Q: What does DFT (r2SCAN) give for a vacant O site with NH introduced, located close to where amorphous SiO2 meets amorphous InGaZnO4 in model 2 (d_int = 6.6 Å (in a-InGaZnO4, from interface #1)) (remark: one site in one model; the passivant doesn't stay bonded at the defect; not checked against measurements)?
A: The E_bind (>0 = bound) relative to free NH•, charge +1 before and after is 4.74 eV, the E_bind (>0 = bound) relative to free NH•, charge 0 before and after is 5.77 eV and the BE w.r.t. free NH radical (EF at amorphous InGaZnO4 CB minimum, positive = bound) is 5.77 eV.

Q: What does DFT (r2SCAN) give for Hf0.75Zr0.25O2:La (Pca2₁, 12.5% cation-site substitution, 3.12% of O sites vacant for charge balance) (relaxed lattice parameters and positions (zero stress), one Hf21Zr7La4O62 SQS, no configurational averaging) (remark: not checked against measurements)?
A: The average high-frequency dielectric constant ε∞ is 4.71.

Q: What does r²SCAN ΔSCF on r²SCAN+rVV10 geometries give for a surface O atom (bonded to 2 Ir, and to Si of the adsorbate; 0.5 Å above the adsorbate-free surface's top heavy atom) beside reacted SiH4 (split into SiH2 (on Ir and O) and 2 × H (on Ir)) on Ir(111), with a quarter layer of O in fcc hollows (2×2) (coverage 0.98 per nm²) (remark: its lab check passed, but had no case like this; other products may be lower)?
A: The BE(O 1s) relative to the Fermi edge with single-line experimental calibration is 529.85 eV.

Q: What does r²SCAN ΔSCF give for an O atom (of a hydroxyl; neighbours In at 2.13 Å (which has 6 O), In at 2.27 Å (6 O), In at 2.30 Å (6 O); H at 1.003 Å; 1.0 Å from the defect) at interstitial H (charge +1; as a hydroxyl; nearest metals In at 2.5 Å, In at 2.7 Å, In at 2.7 Å, In at 2.9 Å and In at 3.0 Å) in amorphous indium gallium oxide with an atomic In:Ga ratio of 3:1 (remark: a learned potential made the glass; includes a lasting rearrangement of the glass; without the cell's charged background, about 0.2 eV higher per unit of positive charge)?
A: The O 1s XPS binding energy shift vs. the mean over O atoms in the defect-free film is 1.54 eV.